Calculated properties

r²SCAN+rVV10 predicts that a neutral Cd-on-Ca antisite in CaCdSi2O6 (C2/c) (40-atom cell) has a calculated largest energy gap near the Fermi level of 3.802 eV and a calculated energy gap between occupied and unoccupied states of 3.802 eV.
DFT-PBE predicts that CaMg3O8 (R-3, rhombohedral) has a calculated largest energy gap near the Fermi level of 3.357 eV and a calculated energy gap between occupied and unoccupied states of 3.357 eV.
PBE0@PBE gives a neutral oxygen monovacancy (next to 1 Ga and 2 Ge) in alpha-Ga4GeO8 (26 atoms/cell) a calculated largest energy gap near the Fermi level of 4.244 eV and a calculated energy gap between occupied and unoccupied states of 4.244 eV.
DFT-PBE gives ordered PbS0.75Se0.25 (R-3m, rhombohedral) a calculated largest energy gap near the Fermi level of 0.272 eV and a calculated energy gap between occupied and unoccupied states of 0.272 eV.